Within SevenNet-0 (machine-learned potential), PbCd5Se6 (space group R3) (remark: without LO-TO splitting) is found to have a top zone-centre optical mode of 169 cm^-1.
Within optB88-vdW, La2S2Te (space group Immm, orthorhombic) (remark: doubtful: it includes the strain energy of another functional's geometry) is found to have a heat of formation of -2.12 eV per atom.
Within B3LYP, Cs2Al2As2S (space group C2/m, monoclinic) (P = 2 GPa) is found to have a theoretical band gap Eg of 2.76 eV.
Within r2SCAN+D4, Si4Se7S (space group P3m1, trigonal) is found to have a CBM effective mass of 0.38 m₀.
Within PBEsol, Na2Cd2SSe2 (space group C2/m, monoclinic) is found to have a K0 of 26 GPa.
Within BLYP, LaIrCu (space group P-6m2, hexagonal) is found to have a heat of formation of -0.63 eV per atom.
Co3PtN (space group Pm-3m, cubic) was studied in r2SCAN (remark: without LO-TO splitting), where its top zone-centre optical mode equals 600 cm^-1.
Within PET-MAD-S 1.6 (machine-learned potential), IrRhZnSi (space group F-43m, cubic) is found to have a minimum optical phonon frequency ω_min at the Γ point (imaginary modes negative) of 171.1 cm^-1.
NaSc2BiO6 (space group R3, rhombohedral) (P = 16 GPa) was studied in optPBE-vdW, where its minimum optical phonon frequency ω_min at the Γ point (imaginary modes negative) equals 162.8 cm^-1.
TaWIr6 (space group P4/mmm, tetragonal) was studied in PET-OMat-S (machine-learned potential), where its C44 equals 246.8 GPa, its Hill-averaged Poisson ratio equals 0.239, its longitudinal sound velocity vl (polycrystalline) equals 5.258 km/s, its transverse elastic wave velocity in the polycrystal equals 3.079 km/s and its θD from elastic constants equals 412.7 K.
Sr2PtCuAs2 (space group P-6m2, hexagonal) was studied in PBEsol (remark: without LO-TO splitting), where its top zone-centre optical mode equals 231 cm^-1.
Within r2SCAN, PbB2SeS3 (space group C2, monoclinic) is found to have an average distance d_avg from Se to the 2 nearest atoms of 2.084 Å and an average distance d_avg from S to the 2 nearest atoms of 1.927 Å.